Computed values

- Co(CH<sub>2</sub>CHCH<sub>2</sub>)(CO)<sub>3</sub>(ads) → Co(CO)<sub>3</sub>(ads) + CH<sub>2</sub>CHCH<sub>2</sub>(ads) on Co(0001): rev-vdW-DF2 (remark: this method puts whole depositions too far uphill; a ligand is bound by another atom than usual) reaction energy relative to isolated adsorbed species, without coadsorbate interactions -0.56 eV
- SiH<sub>2</sub>SiH<sub>2</sub>* + SiH<sub>3</sub>* formation from SiH<sub>3</sub>SiH<sub>2</sub>SiH<sub>2</sub>* on the (210) plane of HfSi with a terminating Si layer (unit cell edges b < c < a): r2SCAN+rVV10//rev-vdW-DF2 (remark: not checked against measurements; an adsorbate has partly split) reaction energy relative to isolated adsorbed species, without coadsorbate interactions -0.45 eV